Task: estimate the HSE06 hybrid DFT result for S4SiTl4 (space group Cc).
Answer: theoretical Eg (direct) 2.68 eV and theoretical electronic band gap Eg with SOC included 2.20 eV
Experiment gives S4SiTl4 (phase not stated) a band gap of 2.2 eV.

Q: What does r2SCAN+rVV10 give for B2LuRh3 (space group P6/mmm) (wavelength: 633, thickness: 10)?
A: The metric chroma (C*) is 6, the planar-surface αs is 40 %, the visible light transmission (VLT) at 10 nm film thickness is 29 %, the energy width of the hyperbolic regime is 0.00 eV and the reflectance contrast between polarisations at 633 nm is 25 points.